Task: estimate the HSE06 hybrid DFT result for Sb on N's site in wurtzite AlN (P63mc) (charge +1, spin 1/2, about C3v symmetry, nucleus: Sb with 4 Al at 2.39 to 2.55 Å, part of the defect and with the most spin) (remark: the isotropic part lacks core polarization).
Answer: ¹²¹Sb Fermi contact hyperfine constant 140 MHz and axial hyperfine parameter b of ¹²¹Sb (A∥ = A_iso + 2b) 447 MHz

Q: What does LAK on r2SCAN geometries give for a Zn atom (bonded to 5 O; to 4 O without the defect; 3.47 Å from the defect) at an O vacancy holding one H (charge +1; as H on metal; the missing O was bonded to 2 Ga and 1 Zn; nearest metals Ga at 1.6 Å, Zn at 2.6 Å, Ga at 2.7 Å, Ga at 2.9 Å and Ga at 3.1 Å) in amorphous mixed oxide of indium, gallium and zinc in the atomic proportions 1:2:1 (remark: such values missed their lab check; a learned potential made the glass)?
A: The QCC C_Q for Zn-67 is -40.0 MHz.

Q: What does r2SCAN on HSE06 geometries give for an Ag_Si center in alpha-quartz SiO₂ (charge +1, spin 1, about C1 symmetry, nucleus: Ag with 4 O at 1.89 to 2.23 Å, part of the defect, 2.23 Å from the atom with the most spin) (remark: a lower, rearranged state exists; may be spin-contaminated)?
A: The site spin magnetisation (Voronoi-cell integration) is 0.062 electrons.

Q: What does HSE06 hybrid DFT give for the Si_As–V_As pair in cubic GaAs (charge +1, spin 1/2, about Cs symmetry, nucleus: Ga with 3 As at 2.40 Å, 4.34 Å from the atom with the most spin, mean of 2 alike) (remark: this charge is never the stable one; the isotropic part lacks core polarization)?
A: The smallest-magnitude principal value of the ⁶⁹Ga hyperfine tensor is 6.22 MHz, the middle principal value of A(⁶⁹Ga) by magnitude is 6.37 MHz and the gallium-69 hyperfine parameter along the principal axis of strongest coupling is 42.6 MHz.

Task: estimate the HSE06 hybrid DFT result for interstitial oxygen near the interface between amorphous HfO₂ and the underlying amorphous Al₂O₃ (in a-Al₂O₃, 0.3 Å from interface 2, bonded to 2 Al + 1 Hf for q = 0 and 2 Al + 1 Hf for q = -2) (remark: one site in one model; a metastable level; includes a wider rearrangement of the stack; the defect moves or rebonds away from this site; not converged with the cell's size; this method missed its lab check; includes rebonding).
Answer: optical (vertical) transition level ε_opt(-1→-2) with respect to the valence band maximum of amorphous HfO₂ 4.14 eV, ionic relaxation energy in charge state -2 after a vertical transition from charge state -1 2.73 eV and ΔQ between the relaxed geometries of charge states -1 and -2 23.9 amu^½ Å

Q: What does r2SCAN-D4//ωB97X-D3(BJ) give for an intermediate of the gas-phase ligand exchange MoO2(acac)2 + BH3 → MoH(O)2(acac) + BH2OC(CH3)(CHC(CH3)(O)) (singlet, with both the old and the new bonds; acac: acetylacetonate) (remark: not checked against measurements)?
A: The enthalpy change from the free reactants at 298 K is -49.7 kJ mol⁻¹.

Task: estimate the HSE06 ΔSCF on HSE06+D3(BJ) geometries result for a Mo atom (bonded to 5 S at 2.35 to 2.39 Å; 2.3 Å from the defect's centre; 3.0 Å into the monolayer MoS2 from the other interface) at an S vacancy (charge 0; 1.5 Å into the monolayer MoS2 from the interface) in a stack of a-SiO₂ on monolayer MoS₂ (remark: atoms' shifts narrowly missed their lab check; one small model of the interface; includes a wider rearrangement of the stack; atoms move off their sites).
Answer: chemical shift of the Mo 3d line relative to its mean in defect-free monolayer MoS₂ -0.12 eV

Q: What does r2SCAN meta-GGA give for an O atom (of a hydroxyl; neighbours Zn at 2.25 Å (which has 4 O), In at 2.25 Å (4 O), In at 2.40 Å (6 O); H at 0.973 Å; 0.97 Å from the defect) at interstitial H (charge -1; as a hydroxyl; nearest metals Zn at 2.5 Å, Zn at 2.7 Å, In at 2.8 Å, In at 2.8 Å and In at 2.9 Å) in amorphous In-Zn oxide (In:Zn = 5:1) (remark: such values missed their lab check; a learned potential made the glass; it may ionize in a larger cell; metals trap two of the electrons, and in HSE06 such forms are almost never as stable as charge +1)?
A: The oxygen-17 quadrupolar coupling C_Q is -6.43 MHz and the EFG asymmetry parameter η is 0.12.

Q: What does PBEsol ΔSCF on r2SCAN+rVV10 geometries give for an O atom (in C6O5W; bonded to C; 5.1 Å above the adsorbate-free surface's top heavy atom; one of 2 alike) of reacted W(CO)6 (split into C6O5W (on Ga and N) and O (on Ga)) on clean GaN(10-10) surface (adsorbate coverage of 1.01 per nm²) (remark: its lab check passed, but had no case like this; other products may be lower)?
A: The E_B(O 1s) (adsorbate-free surface E_vac = 0, calibrated to one experimental line) is 537.96 eV.

Q: What does RPBE//rev-vdW-DF2 give for SiH₂I on Si-terminated NbSi₂(10-12) with a preadsorbed CH₃ density of 7.8 × 10¹⁴ cm⁻² (supercell area of 1.53 nm²) (remark: the same calculation in rev-vdW-DF2 missed its lab check on clean surfaces; the surface itself rearranges; an adsorbed state may be short-lived; may include a further rebuilding of the surface)?
A: The formation energy relative to SiH₄(g), HI(g) and H₂(g) is 0.07 eV.

Task: estimate the r2SCAN on HSE06 geometries result for the N_O–Si_Hf pair in ordered Hf₀.₅Zr₀.₅O₂ (#7) (polar orthorhombic phase, Hf and Zr in alternate (001) planes, charge 0, spin 1/2, on the O site with 2 Hf and 1 Zr at a mean 2.11 Å, about C1 symmetry, nucleus: O with 1 Si at 1.72 Å, 1 Hf at 2.18 Å and 1 Zr at 2.52 Å, 2.4 Å from the atom with the most spin) (remark: this charge is never the stable one; in a test radical the isotropic part was over 25% off the all-electron value).
Answer: isotropic hyperfine interaction with the oxygen-17 nucleus -35.3 MHz and ¹⁷O anisotropic hfi parameter (A∥ − a)/2 -14.2 MHz

Task: estimate the LAK on r2SCAN geometries result for an O atom (bonded to 1 In, 1 Ga and 1 Zn; 3.94 Å from the defect) at an O vacancy (charge +2; the missing O was bonded to 4 Zn; nearest metals Zn at 2.3 Å, Zn at 2.4 Å, Zn at 2.4 Å, Zn at 3.3 Å and Zn at 3.4 Å) in amorphous InGaZnO₄ (remark: such values missed their lab check; a learned potential made the glass).
Answer: oxygen-17 quadrupolar coupling C_Q 4.36 MHz